Formula & Space group & Case & Method & Remark & Result \\
\hline
FrAlGe & P4/nmm & - & DFT (PBEsol) & - & electronic density of states near the Fermi level (within about 0.2 eV) 0.127 states/eV per atom; GH 11.95 GPa; VRH-averaged elastic modulus E 27.22 GPa; elastic modulus C11 47.51 GPa; elastic modulus C12 11.21 GPa; elastic modulus C13 6.71 GPa \\
La2Cu2O5 & C2/m & (100) slab, 12.2 Å thin film & OFR2 & - & electronic density of states near the Fermi level (within about 0.2 eV) 0.278 states/eV per atom \\
TiAuZn2 & F-43m & (110) surface, 4.4 Å film & r²SCAN+SOC & - & electronic density of states near the Fermi level (within about 0.2 eV) 0.920 states/eV per atom \\
Hf2NiAsP & P63/mmc & (10-10) slab, 9.8 Å thin film & DFT-LDA & - & electronic density of states near the Fermi level (within about 0.2 eV) 0.441 states/eV per atom \\
Cu7GaAl4 & P-1 & (001) slab, 19.0 Å thin film & hybrid DFT (HSE06) & - & electronic density of states near the Fermi level (within about 0.2 eV) 0.244 states/eV per atom \\
CoPt4Zn & P4/mmm & (110) surface, 3.9 Å film & DFT (PBEsol) & - & electronic density of states near the Fermi level (within about 0.2 eV) 1.081 states/eV per atom; spin polarization P close to the Fermi level -37.53 %; largest single-site spin moment (m_max) 2.062 Bohr magnetons \\
CaZr4Zn5 & P4/mmm & (101) slab, 6.6 Å thin film & GAM & - & electronic density of states near the Fermi level (within about 0.2 eV) 1.292 states/eV per atom \\
1T-palladium diselenide & P-3m1 & (11-20) slab, 5.6 Å thin film & rMGGAC & - & electronic density of states near the Fermi level (within about 0.2 eV) 0.459 states/eV per atom \\
Ti3VC3 & Cmcm & (001) slab, 6.5 Å thin film & DFT-LDA & - & electronic density of states near the Fermi level (within about 0.2 eV) 0.544 states/eV per atom \\
Ti3GaN & P4/mbm & (100) slab, 5.7 Å thin film & DFT-LDA & - & electronic density of states near the Fermi level (within about 0.2 eV) 1.119 states/eV per atom \\
Ni4Au2Si7 & C2/m & (001) slab, 14.9 Å thin film & DFT-LDA & - & electronic density of states near the Fermi level (within about 0.2 eV) 0.369 states/eV per atom \\
LaIr4B4 & P42/n & (001) slab, 4.0 Å thin film & rev-vdW-DF2 & - & electronic density of states near the Fermi level (within about 0.2 eV) 0.414 states/eV per atom \\
Pt8In & I4/mmm & (001) slab, 5.9 Å thin film & DFT (r2SCAN) & - & electronic density of states near the Fermi level (within about 0.2 eV) 1.062 states/eV per atom \\
Ti4FeZn & P4/mmm & (110) surface, 4.2 Å film & DFT-LDA & - & electronic density of states near the Fermi level (within about 0.2 eV) 1.303 states/eV per atom; spin polarization P close to the Fermi level 0.28 %; largest single-site spin moment (m_max) 0.525 Bohr magnetons \\
YCoSi & P4/nmm & (100) slab, 5.9 Å thin film & hybrid DFT (HSE06) & - & electronic density of states near the Fermi level (within about 0.2 eV) 0.491 states/eV per atom \\
Pd2NiGe4 & R-3m & - & DFT (r2SCAN) & - & electronic density of states near the Fermi level (within about 0.2 eV) 0.374 states/eV per atom \\
Ti2NAs & R3m & (11-20) surface, 9.4 Å film & DFT (r2SCAN) & - & electronic density of states near the Fermi level (within about 0.2 eV) 0.435 states/eV per atom \\
WCoNi2 & I4/mmm & (100) slab, 7.0 Å thin film & vdW-DF2 & - & electronic density of states near the Fermi level (within about 0.2 eV) 1.126 states/eV per atom \\
Nb2Cu & I4/mcm & - & optB86b-vdW & - & electronic density of states near the Fermi level (within about 0.2 eV) 0.925 states/eV per atom \\
Y2Mo2Ge2C & - & slab model of the (100) surface, thickness t ≈ 9 Å (ordered-cell indices), Nb substitution at the outermost Mo sites & DFT-LDA & - & electronic density of states near the Fermi level (within about 0.2 eV) 0.677 states/eV per atom \\
FePt2 & I41/amd & (001) slab, 11.5 Å thin film & HISS & - & electronic density of states near the Fermi level (within about 0.2 eV) 0.371 states/eV per atom; largest single-site spin moment (m_max) 3.730 Bohr magnetons \\
LuIrSn & P-62m & (10-10) slab, 19.3 Å thin film & BEEF-vdW & doubtful & electronic density of states near the Fermi level (within about 0.2 eV) 0.650 states/eV per atom \\
TaNb2Ru5 & Pbam & (100) surface, 5.4 Å film & DFT (r2SCAN) & - & electronic density of states near the Fermi level (within about 0.2 eV) 1.063 states/eV per atom \\
TiCu2Ga & Fm-3m & (110) slab, 4.2 Å thin film & DFT (PBEsol) & - & electronic density of states near the Fermi level (within about 0.2 eV) 0.895 states/eV per atom \\